Simulation summary

Formula, Space group, System, Theory, Remark, Result
ZrN, P63/mmc, +0.8% biaxial strain in the (0001) plane, PET-OMAD-S (machine-learned potential), -, energy difference ΔE with respect to the unstrained lattice 2.295 meV atom⁻¹; average in-plane stress (σ_xx + σ_yy)/2 (tensile > 0) 3.913 GPa
Zn2CdGa2GeO8, "Cm, monoclinic", -, DFT (PBE), -, unit cell dimension a 17.72 Å; cell parameter along the b axis 3.199 Å; c-axis length 5.804 Å; density ρ 5.906 g/cm^3; average nearest-neighbour interatomic distance 1.970 Å; β angle of the conventional unit cell 94.52 °
WReS2Se2, "P3m1, trigonal", -, DFT-LDA, -, electronic density of states near the Fermi level (within about 0.4 eV) 0.405 states/eV per atom
Ba4AlGa3Si4H4, "P3m1, trigonal", -, DFT (PBEsol), -, hole effective mass (harmonic mean over directions) 0.461 m0
NbWS2Se2, "P3m1, trigonal", "biaxial ε_∥ = -2.4%, (0001) plane", PBE+D3(BJ), -, unit cell dimension a 3.207 Å; c-axis length 12.40 Å; density ρ 7.501 g/cm^3; average nearest-neighbour interatomic distance 2.464 Å; shortest Se nearest-neighbour distance 2.531 Å; distance from selenium to the furthest atom in its first coordination sphere 2.568 Å
Ga4N3As, Amm2, at 1.5 GPa, DFT (r2SCAN), -, atomic volume 14 A^3/atom
PtNiAl2, "P2_1, monoclinic", "biaxial ε_∥ = +0.8%, (010) plane", SCAN, doubtful, electronic density of states near the Fermi level (within about 0.2 eV) 0.193 states/eV per atom
ordered Hf0.5Zr0.5O2, "I4_1/a, tetragonal", "biaxially strained by +4.5% in the (001) plane, cell otherwise fixed", HSE06@PBE, -, computed band gap 5.5 eV
Sr2HfTaO6, C2/m, -, vdW-DF-C09, -, atomic volume 13 A^3/atom
Mn6InGaN2, "P4/mmm, tetragonal", "biaxial ε_∥ = -1.5%, (001) plane", DFT (PBEsol), -, unit cell dimension a 3.715 Å; c-axis length 7.714 Å; density ρ 8.457 g/cm^3; average nearest-neighbour interatomic distance 2.023 Å; shortest Mn nearest-neighbour distance 1.861 Å; distance from manganese to the furthest atom in its first coordination sphere 1.945 Å
Y5CoSb3, "P6_3/mcm, hexagonal", -, DFT (PBE), -, unit cell dimension a 9.077 Å; c-axis length 6.450 Å
Li2TaNbO6, "R-3, rhombohedral", "biaxially strained by +2.4% in the (0001) plane, cell otherwise fixed", DFT (PBEsol), -, energy difference ΔE with respect to the unstrained lattice 10.36 meV atom⁻¹; average in-plane stress (σ_xx + σ_yy)/2 (tensile > 0) 6.773 GPa
tetragonal CuI, -, +1% [110] uniaxial strain, DFT-LDA, -, energy difference ΔE with respect to the unstrained lattice 0.146 meV atom⁻¹; uniaxial stress (tension positive) 0.041 GPa
YMn6Sn6, "P6/mmm, hexagonal", +2.4% [0001] uniaxial strain, SCAN, -, computed band gap 0.0 eV
In3Ga5N4As4, "P3m1, trigonal", -, DFT (PBE), -, unit cell dimension a 3.752 Å; c-axis length 25.13 Å; density ρ 5.684 g/cm^3; average nearest-neighbour interatomic distance 2.232 Å; shortest In nearest-neighbour distance 2.169 Å; distance from indium to the furthest atom in its first coordination sphere 2.617 Å
Heusler FeCo2Ge, -, -, RPBE, -, average band velocity magnitude at E_F 3.454 10⁵ m/s; largest on-site spin moment 2.902 μB